Task: estimate the r2SCAN meta-GGA result for Mg4Ag2Zn2Ga (space group P-1).
Answer: electrons per atom (filled shells, Ag 4d) 9.9, band centre from the Fermi level (filled shells, Ag 4d) -5.43 eV, electrons per atom (filled shells, Zn 3d) 10, band centre from the Fermi level (filled shells, Zn 3d) -7.74 eV, electrons per atom (filled shells, Ga 4s) 1.6 and band centre from the Fermi level (filled shells, Ga 4s) -6.62 eV

Task: estimate the r2SCAN+rVV10 result for Sn$_2$SiS$_4$ (space group P2$_1$/m).
Answer: nearest neighbours (Si–S) 2.12 Å and nearest neighbours (Sn–S) 2.57 Å

Q: What does r2SCAN meta-GGA give for Sc4GeTe3 (space group I4/mmm)?
A: The electrons per atom (filled shells, Sc 3d) is 1.9, the band centre from the Fermi level (filled shells, Sc 3d) is -2.74 eV, the electrons per atom (filled shells, Ge 4s) is 1.5, the band centre from the Fermi level (filled shells, Ge 4s) is -8.68 eV, the electrons per atom (filled shells, Ge 4p) is 3.5 and the band centre from the Fermi level (filled shells, Ge 4p) is -2.16 eV.

Task: estimate the r2SCAN+rVV10 result for RbLaIn$_2$Br$_6$ (space group R3).
Answer: energy above hull 86 meV/atom, cohesive energy 3.47 eV/atom and density 4.07 g/cm³